r2SCAN gives Hf_Sn-doped Zn₂SnO₄ (P₄₁₂₂) at 12.5% site fraction, 1.5×10²¹ Hf/cm³ (neutral dopants in a periodic supercell, undoped r2SCAN lattice parameters, without SOC) (remark: not checked against measurements) a CB group velocity divided by that of the pristine host, corrected for supercell folding and taken at the level one electron per impurity atom would reach of 0.99, a retained spectral weight (unfolded conduction band, at the level for 1 electron/dopant) of 96 %, a projection of the conduction band onto Hf atoms at the Fermi energy for one electron per dopant atom of 0.8 % and a conduction-band character from the original atom on the dopant site before substitution, at the one-electron-per-dopant Fermi level of 2.7 %.
r2SCAN predicts that Zn-substituted InAlP₂ (P-4m2, 3.12% of In atoms replaced, dopant density 3.4×10²⁰ cm⁻³) (long-range-ordered alloy, regularly spaced neutral dopants, constrained to the pristine r2SCAN cell, no SO coupling) (remark: not checked against measurements) has a relative band velocity at EF (doped/undoped, with the dopant-array band-folding correction) of 0.98, a Fermi-surface spectral weight of the unfolded band of 88 %, a Zn contribution to the band at the Fermi level of 2.5 % and a projection of the pristine host band onto the atom the dopant replaces, at the Fermi surface of 0.5 %.
LAK on r²SCAN geometries predicts that ZnO (P63mc) with Mo on 1.39% of the Zn sites (5.9×10²⁰ cm⁻³) (periodic array of neutral dopants, at the undoped r2SCAN lattice, site symmetry 3m, no spin-orbit coupling) (remark: not checked against measurements) has a relative band velocity at EF (doped/undoped, with the dopant-array band-folding correction) of 0.98, a Fermi-surface spectral weight of the unfolded band of 96 %, a Mo contribution to the band at the Fermi level of 0.9 % and a projection of the pristine host band onto the atom the dopant replaces, at the Fermi surface of 0.6 %.
r2SCAN gives boron-doped InP (F-43m) with a dopant concentration of 6.1×10²⁰ atoms/cm³ (3.12% of the indium replaced) (without spin-orbit coupling, r2SCAN+rVV10 cell size and shape kept as before doping, periodically spaced neutral dopants) (remark: not checked against measurements) a CB group velocity divided by that of the pristine host, corrected for supercell folding and taken at the level one electron per impurity atom would reach of 0.88, a retained spectral weight (unfolded conduction band, at the level for 1 electron/dopant) of 88 %, a projection of the conduction band onto B atoms at the Fermi energy for one electron per dopant atom of 2.3 % and a conduction-band character from the original atom on the dopant site before substitution, at the one-electron-per-dopant Fermi level of 1.9 %.
r2SCAN predicts that O-substituted InN (P63mc, N-site dopant fraction 1.39%, dopant density 4.5×10²⁰ cm⁻³) (neutral dopants in a periodic supercell, undoped r2SCAN lattice parameters, without SOC) (remark: not checked against measurements) has a relative band velocity at EF (doped/undoped, with the dopant-array band-folding correction) of 0.99, a Fermi-surface spectral weight of the unfolded band of 98 %, an O contribution to the band at the Fermi level of 0.7 % and a projection of the pristine host band onto the atom the dopant replaces, at the Fermi surface of 0.8 %.
LAK on r²SCAN geometries gives MgZnO₂ (Pmc21) with In replacing 12.5% of the Mg atoms, i.e. 2.6×10²¹ In atoms per cm³ (long-range-ordered alloy, regularly spaced neutral dopants, constrained to the pristine r2SCAN cell, no SO coupling) (remark: not checked against measurements) a relative band velocity at EF (doped/undoped, with the dopant-array band-folding correction) of 0.90, a Fermi-surface spectral weight of the unfolded band of 70 %, an In contribution to the band at the Fermi level of 26 % and a projection of the pristine host band onto the atom the dopant replaces, at the Fermi surface of 1.1 %.
LAK on r²SCAN geometries gives Si-substituted GaAlAs₂ (P-4m2, 3.12% of As atoms replaced, dopant density 6.8×10²⁰ cm⁻³) (long-range-ordered alloy, regularly spaced neutral dopants, constrained to the pristine r2SCAN cell, no SO coupling) (remark: not checked against measurements) a relative band velocity at EF (doped/undoped, with the dopant-array band-folding correction) of 0.96, a Fermi-surface spectral weight of the unfolded band of 87 %, a Si contribution to the band at the Fermi level of 6.9 % and a projection of the pristine host band onto the atom the dopant replaces, at the Fermi surface of 2.4 %.
TASK on r²SCAN geometries predicts that arsenic-doped CdTe (F-43m) with a dopant concentration of 9.0×10²⁰ atoms/cm³ (6.25% of the tellurium replaced) (without spin-orbit coupling, r2SCAN+rVV10 cell size and shape kept as before doping, periodically spaced neutral dopants) (remark: not checked against measurements) has a relative band velocity at EF (doped/undoped, with the dopant-array band-folding correction) of 1, a Fermi-surface spectral weight of the unfolded band of 79 %, an As contribution to the band at the Fermi level of 12 % and a projection of the pristine host band onto the atom the dopant replaces, at the Fermi surface of 5.2 %.
r²SCAN on r²SCAN+rVV10 geometries gives P-substituted 2H-MoTe₂ (P63/mmc, 1% of Te replaced, N_P = 2.6×10²⁰ cm⁻³) (bulk layered compound, periodic impurities in the neutral charge state, lattice vectors from r2SCAN+rVV10 before doping, SOC off) (remark: not checked against measurements) a ratio of doped to undoped valence-band velocity, folding-corrected, at the level for one hole per dopant of 0.88, a retained unfolding weight (valence band, at the level for 1 hole per dopant) of 67 %, a valence-band weight on P at the depth one hole per dopant would empty the band to of 3.6 % and an undoped valence-band weight on the to-be-substituted atom at EF for a hole density equal to the dopant density of 0.3 %.
TASK on r²SCAN geometries gives AlSb (space group F-43m) doped with Zn to 1.1×10²¹ cm⁻³ (6.25% substitution of Al) (without spin-orbit coupling, r2SCAN+rVV10 cell size and shape kept as before doping, periodically spaced neutral dopants) (remark: not checked against measurements) a relative band velocity at EF (doped/undoped, with the dopant-array band-folding correction) of 1.01, a Fermi-surface spectral weight of the unfolded band of 83 %, a Zn contribution to the band at the Fermi level of 3.7 % and a projection of the pristine host band onto the atom the dopant replaces, at the Fermi surface of 0.8 %.
r2SCAN predicts that tellurium-doped BAs (F-43m) with a dopant concentration of 5.7×10²⁰ atoms/cm³ (1.56% of the arsenic replaced) (neutral dopants in a periodic supercell, undoped r2SCAN lattice parameters, without SOC) (remark: not checked against measurements) has a relative band velocity at EF (doped/undoped, with the dopant-array band-folding correction) of 0.99, a Fermi-surface spectral weight of the unfolded band of 96 %, a Te contribution to the band at the Fermi level of 4.6 % and a projection of the pristine host band onto the atom the dopant replaces, at the Fermi surface of 0.9 %.
r2SCAN gives 1.56 at.% Be-substituted Ge (Fd-3m, impurity density 6.8×10²⁰ cm⁻³) (regularly spaced neutral dopants, constrained to the pristine r2SCAN cell, no SO coupling, CBM assigned to the L point) (remark: not checked against measurements) a relative band velocity at EF (doped/undoped, with the dopant-array band-folding correction) of 0.99, a Fermi-surface spectral weight of the unfolded band of 93 %, a Be contribution to the band at the Fermi level of 2.4 % and a projection of the pristine host band onto the atom the dopant replaces, at the Fermi surface of 1.6 %.